First-principles data

a single Cu adatom on Rh(100); r2SCAN+rVV10 (remark: the program warned about an electronic state); shortest distance to an Rh atom at the most stable adsorption site 2.51 Å; elevation above the unadsorbed surface's outermost atom at the energetically lowest site 1.62 Å; Bader charge at the most stable site 0.16 e; absolute Hirshfeld spin moment of the adatom at its most stable site 0.00 μ_B